First-principles data

We ran r2SCAN+rVV10 on a free-standing (111) slab of polar orthorhombic (Pca21) HfO2 with 5 cation layers (c as the polar axis, uptake of 4 H2O per surface in a 45 Å² cell) (remark: not checked against measurements) and found that its mean bond length of O bound to 3 cations (at the polarization's positive face) is 2.10 Å, its mean Bader charge of O bound to 3 cations (at the polarization's positive face) is -1.32 e, its mean bond length of O bound to 4 cations (at the polarization's positive face) is 2.18 Å, its mean Bader charge of O bound to 4 cations (at the polarization's positive face) is -1.34 e, its mean bond length of OH bound to 1 cation (at the polarization's positive face) is 2.13 Å and its mean Bader charge of OH bound to 1 cation (at the polarization's positive face) is -0.71 e.
We ran r2SCAN+rVV10 on a free-standing (011) slab of polar orthorhombic (Pca21) Hf0.5Zr0.5O2 with 8 cation layers (polarization along the c axis, alternating Hf/Zr layers, per 37 Å² surface cell: 4 adsorbed H2O per side, 1 H⁺ moved from the positive to the negative side) (remark: not checked against measurements) and found that its mean bond length of O bound to 3 cations (at the polarization's positive face) is 2.10 Å, its mean Bader charge of O bound to 3 cations (at the polarization's positive face) is -1.31 e, its mean bond length of OH bound to 1 cation (at the polarization's positive face) is 2.09 Å, its mean Bader charge of OH bound to 1 cation (at the polarization's positive face) is -0.67 e, its mean bond length of OH bound to 2 cations (at the polarization's positive face) is 2.15 Å and its mean Bader charge of OH bound to 2 cations (at the polarization's positive face) is -0.70 e.
We ran r2SCAN+rVV10 on a freestanding (111)-oriented film of cubic ZrO2 (P-43m, 5 cation layers thick) (45 Å² surface cell, 4 H2O added to each of the top and bottom faces) (remark: not checked against measurements; the film left that phase as it relaxed, and what it became depends on the search; some molecules are loosely bound and turn easily; sensitive to the arrangement of H) and found that its mean bond length of O bound to 3 cations (at the face with the higher vacuum level) is 2.11 Å, its mean Bader charge of O bound to 3 cations (at the face with the higher vacuum level) is -1.33 e, its mean bond length of O bound to 4 cations (at the face with the higher vacuum level) is 2.21 Å, its mean Bader charge of O bound to 4 cations (at the face with the higher vacuum level) is -1.35 e, its mean bond length of OH bound to 1 cation (at the face with the higher vacuum level) is 2.07 Å and its mean Bader charge of OH bound to 1 cation (at the face with the higher vacuum level) is -0.67 e.